First-principles data

| Crystal | Space group | System | Method | Remark | Result |
|---|---|---|---|---|---|
| LuPd2Si | Pnma | r2SCAN structure, axes c < b < a | GGA-PBEsol | - | areal ballistic conductance for transport normal to the (111) plane 0.254 ×10¹⁵ S/m² |
| Pt3Ga | P4/mbm | r2SCAN structure | GGA-PBEsol | - | areal ballistic conductance for transport normal to the (001) plane 0.394 ×10¹⁵ S/m²; areal ballistic conductance for transport normal to the (100) plane 0.512 ×10¹⁵ S/m²; areal ballistic conductance for transport normal to the (110) plane 0.506 ×10¹⁵ S/m²; areal ballistic conductance for transport normal to the (101) plane 0.497 ×10¹⁵ S/m²; areal ballistic conductance for transport normal to the (111) plane 0.494 ×10¹⁵ S/m² |
| Ca2In | Pnma | r2SCAN structure, axes b < a < c | HSE | - | areal ballistic conductance for transport normal to the (001) plane 0.140 ×10¹⁵ S/m²; areal ballistic conductance for transport normal to the (100) plane 0.209 ×10¹⁵ S/m²; areal ballistic conductance for transport normal to the (010) plane 0.193 ×10¹⁵ S/m²; areal ballistic conductance for transport normal to the (110) plane 0.189 ×10¹⁵ S/m²; areal ballistic conductance for transport normal to the (101) plane 0.181 ×10¹⁵ S/m²; areal ballistic conductance for transport normal to the (011) plane 0.179 ×10¹⁵ S/m² |
| PdBi2 | I4/mmm | r2SCAN structure | LAK | without dispersion, so weakly bound layers or chains may lie too far apart; the lattice has imaginary phonons at 295 K in one or more functionals | areal ballistic conductance for transport normal to the (001) plane 0.521 ×10¹⁵ S/m²; areal ballistic conductance for transport normal to the (100) plane 0.600 ×10¹⁵ S/m²; areal ballistic conductance for transport normal to the (110) plane 0.644 ×10¹⁵ S/m²; areal ballistic conductance for transport normal to the (101) plane 0.606 ×10¹⁵ S/m²; areal ballistic conductance for transport normal to the (111) plane 0.643 ×10¹⁵ S/m² |
| La3TiSb5 | P6_3/mcm | r2SCAN structure | r2SCAN+SOC | without dispersion, so weakly bound layers or chains may lie too far apart | areal ballistic conductance for transport normal to the (0001) plane 0.270 ×10¹⁵ S/m²; areal ballistic conductance for transport normal to the (10-10) plane 0.110 ×10¹⁵ S/m²; areal ballistic conductance for transport normal to the (11-20) plane 0.113 ×10¹⁵ S/m²; areal ballistic conductance for transport normal to the (10-11) plane 0.240 ×10¹⁵ S/m² |
| lanthanum tritelluride (LaTe3) | Cmcm | r2SCAN structure, axes a < c < b | LAK | without dispersion, so weakly bound layers or chains may lie too far apart | areal ballistic conductance for transport normal to the (111) plane 0.381 ×10¹⁵ S/m² |
| Li2AgGe | R-3m | r2SCAN structure | r²SCAN | - | areal ballistic conductance for transport normal to the (0001) plane 0.176 ×10¹⁵ S/m²; areal ballistic conductance for transport normal to the (10-10) plane 0.397 ×10¹⁵ S/m²; areal ballistic conductance for transport normal to the (11-20) plane 0.388 ×10¹⁵ S/m²; areal ballistic conductance for transport normal to the (10-11) plane 0.396 ×10¹⁵ S/m² |
| Y3Ni7B2 | P6_3/mmc | r2SCAN structure | r²SCAN | - | areal ballistic conductance for transport normal to the (0001) plane 0.398 ×10¹⁵ S/m²; areal ballistic conductance for transport normal to the (10-10) plane 0.360 ×10¹⁵ S/m²; areal ballistic conductance for transport normal to the (11-20) plane 0.362 ×10¹⁵ S/m²; areal ballistic conductance for transport normal to the (10-11) plane 0.374 ×10¹⁵ S/m² |